Within r2SCAN+U, La2AlVO6 in #12 is found to have an incompressibility of 190 GPa.